DFT results

We ran PBE on MgGeSi2P4 [I-4, tetragonal] and found that its volume is 21.0 Å³/atom.
When BaCa2PbSe [P4/mmm, tetragonal] is calculated with MACE-MPA-0 (machine-learned potential), the lowest optical phonon at the zone centre (negative if imaginary) is -77.31 cm⁻¹.